DFT results

| Formula | Space group | System | Theory | Remark | Result |
|---|---|---|---|---|---|
| purple gold (AuAl2) | - | lithium substitutional on aluminum (LiAl), 1 in 32 | HISS | doubtful | mean density of states in a window of roughly ±0.4 eV centred on E_F 0.300 states/eV per atom |
| D019 Co3Pt | P63/mmc | - | DFT (PBEsol) | - | mean density of states in a window of roughly ±0.4 eV centred on E_F 0.838 states/eV per atom; spin polarization near E_F -50.61 %; largest on-site spin moment 1.797 μB |
| Ca2Cu3Ge | P63/mmc | - | DFT (PBEsol) | - | mean density of states in a window of roughly ±0.4 eV centred on E_F 0.404 states/eV per atom |
| magnesium iron phosphide (MgFe6P4) | P-6m2 | - | hybrid DFT (HSE06) | - | mean density of states in a window of roughly ±0.4 eV centred on E_F 0.248 states/eV per atom; arithmetic mean of the Voigt and Reuss shear moduli 157.3 GPa; polycrystalline Young's modulus (Hill) 387.3 GPa; elastic modulus C11 456.8 GPa; elastic modulus C12 122.1 GPa; elastic modulus C13 149.1 GPa |
| BaPt2Ga2 | I4/mmm | - | hybrid DFT (HSE06) | - | mean density of states in a window of roughly ±0.4 eV centred on E_F 0.457 states/eV per atom |
| Ti3Cu | Pm-3m | W substituting for Ti, 1 in 24 | AM05 | - | mean density of states in a window of roughly ±0.4 eV centred on E_F 1.423 states/eV per atom |
| tantalum disulfide | R-3m | gold substitutional on tantalum (AuTa), 1 in 8 | r2SCAN+rVV10 | - | mean density of states in a window of roughly ±0.4 eV centred on E_F 0.439 states/eV per atom |
| scandium cobalt nickel germanide (ScCoNiGe2) | I-4m2 | neutral carbon interstitial (C_{i}), 25-atom cell | HSE03 | - | mean density of states in a window of roughly ±0.4 eV centred on E_F 0.274 states/eV per atom; spin polarization near E_F 0.94 %; net spin magnetisation per cell 7.972 μB; largest on-site spin moment 1.605 μB |
| BaRu2O6 | Pbam | - | mBEEF | - | mean density of states in a window of roughly ±0.4 eV centred on E_F 0.651 states/eV per atom |
| La2Zn4GaAl3 intermetallic | C222 | - | hybrid DFT (HSE06) | - | mean density of states in a window of roughly ±0.4 eV centred on E_F 0.249 states/eV per atom |
| Sc2GeO2 | I4/mmm | - | MGGAC | - | mean density of states in a window of roughly ±0.4 eV centred on E_F 0.191 states/eV per atom |
| AuCu4Sn intermetallic | F-43m | neutral gold monovacancy (VAu), 24-atom cell | r2SCAN+D3(BJ) | - | mean density of states in a window of roughly ±0.4 eV centred on E_F 0.364 states/eV per atom |
| MgYAu4Al2 | R-3m | neutral Mg vacancy, 32-atom cell | DFT (r2SCAN) | - | mean density of states in a window of roughly ±0.4 eV centred on E_F 0.348 states/eV per atom |
| Fe2Co5Ni3 intermetallic | P3m1 | - | DFT (PBEsol) | - | mean density of states in a window of roughly ±0.4 eV centred on E_F 1.351 states/eV per atom; spin polarization near E_F -26.90 %; largest on-site spin moment 2.150 μB |
| TiCuAl4 intermetallic | I4/mmm | neutral nitrogen interstitial (N_{i}), 24-atom cell | DFT (r2SCAN) | - | mean density of states in a window of roughly ±0.4 eV centred on E_F 0.434 states/eV per atom |
| vanadium boride (VB3) | C2/m | neutral boron monovacancy (v_{B}) (3-fold site), 24-atom cell | DFT (PBEsol) | - | mean density of states in a window of roughly ±0.4 eV centred on E_F 0.277 states/eV per atom |
| Mo3Ni | Pm-3n | neutral Ni vacancy, 32-atom cell | HSEsol | - | mean density of states in a window of roughly ±0.4 eV centred on E_F 0.784 states/eV per atom |
| zirconium ruthenium cobalt boride (ZrRuCo2B) | P4/mmm | neutral cobalt monovacancy (VCo), 30-atom cell | DFT (r2SCAN) | - | mean density of states in a window of roughly ±0.4 eV centred on E_F 0.376 states/eV per atom; spin polarization near E_F -25.45 %; net spin magnetisation per cell 6.474 μB; largest on-site spin moment 1.087 μB |
| niobium tungsten molybdenum sulfide (NbWMoS6) | P3m1 | neutral niobium-on-molybdenum antisite (NbMo), 36-atom cell | r2SCAN+SOC | - | mean density of states in a window of roughly ±0.4 eV centred on E_F 0.338 states/eV per atom |
| Ti4TaAl5 | P2/m | neutral Al vacancy (site 1 of 3), 30-atom cell | HSE12 | - | mean density of states in a window of roughly ±0.4 eV centred on E_F 0.482 states/eV per atom |
| Mo2ReS5Te | Cm | - | MS-PBEl | - | mean density of states in a window of roughly ±0.4 eV centred on E_F 0.328 states/eV per atom |
| barium lanthanum sulfide (Ba3LaS4) | P2/c | - | r2SCAN+SOC | - | mean density of states in a window of roughly ±0.4 eV centred on E_F 0.297 states/eV per atom |
| Ba8AuAg3 | R-3m | - | hybrid DFT (HSE06) | - | mean density of states in a window of roughly ±0.4 eV centred on E_F 0.884 states/eV per atom |
| ScPdAuZn intermetallic | F-43m | neutral scandium-on-palladium antisite (ScPd), 32-atom cell | DFT (PBEsol) | - | mean density of states in a window of roughly ±0.4 eV centred on E_F 0.572 states/eV per atom |
| titanium hafnium niobium carbide (TiHf5NbC7) | Cm | - | r2SCAN+D3(BJ) | - | mean density of states in a window of roughly ±0.4 eV centred on E_F 0.183 states/eV per atom |
| WRu2Al intermetallic | Fm-3m | - | AM05 | - | mean density of states in a window of roughly ±0.4 eV centred on E_F 1.033 states/eV per atom |
| Ca3Cu7Ga2 intermetallic | C2/m | germanium substitutional on gallium (GeGa), 1 in 6 | r2SCAN+SOC | - | mean density of states in a window of roughly ±0.4 eV centred on E_F 0.444 states/eV per atom |
| Al3 Ge1 Sc2 Si1 | Cm | - | WC+SOC | - | mean density of states in a window of roughly ±0.4 eV centred on E_F 0.313 states/eV per atom |
| Ni5Ga6 | Immm | - | DFT (PBEsol) | - | mean density of states in a window of roughly ±0.4 eV centred on E_F 0.419 states/eV per atom; arithmetic mean of the Voigt and Reuss shear moduli 59.06 GPa; polycrystalline Young's modulus (Hill) 157.6 GPa; Poisson's ratio ν_H in the Hill approximation 0.334; longitudinal sound speed in the polycrystalline material 5.258 km/s; transverse acoustic velocity v_T in polycrystalline form 2.625 km/s |
| calcium ruthenium trioxide | P6_322 | - | LDA+SOC | - | mean density of states in a window of roughly ±0.4 eV centred on E_F 0.563 states/eV per atom |
| V2ZnN | R-3m | neutral V-on-Zn antisite, 28-atom cell | hybrid DFT (HSE06) | - | mean density of states in a window of roughly ±0.4 eV centred on E_F 0.397 states/eV per atom |
| La5Pd2Al intermetallic | Fmmm | - | hybrid DFT (HSE06) | - | mean density of states in a window of roughly ±0.4 eV centred on E_F 0.862 states/eV per atom |